Crystal; System; Theory; Remark; Result
SiO2/4H-SiC(1-100) interface; "O atom (bonded to 2 Si at 1.61 to 1.62 Å with an angle of 146°; 5.2 Å from the defect's centre; 6.0 Å into the amorphous SiO2 from the other interface) at an O vacancy (charge 0; 4.6 Å into the amorphous SiO2 from the interface) in a stack"; HSE06 ΔSCF; "atoms' shifts narrowly missed their lab check; one small model of the interface"; core-level O 1s binding-energy shift (relative to the same atom without the defect) -0.02 eV
interstitial oxygen near the interface between HfO2 and Si(001); 0.5 Å into the amorphous HfO2 from interface 1, the upper (001) face of Si against HfO2, bonded to 1 Hf + 2 Si at charge 0, bonded to 1 Hf + 1 Si at charge -2, Fermi level at the VBM of Si, against O2 molecules; r2SCAN; "one site in one model; the defect moves or rebonds away from this site; not converged with the cell's size; not checked against measurements"; formation energy (charge 0) -4.43 eV
gas-phase ion-pair formation e⁻ + SnMe3(NCO) → SnMe2(NCO)⁺ + CH3⁻ + e⁻; -; CCSD(T)//ωB97X-D3(BJ); not checked against measurements; thermochemical threshold energy at 0 K 9.93 eV
reaction MoO2(acac)2(g) + 3 H2O(g) → Mo(s) + 7/2 C2H4(g) + 3 HCHO(g) + 3 O2(g); acac: acetylacetonate; CCSD(T) with measured sublimation enthalpies; -; reaction enthalpy at 298 K 18.51 eV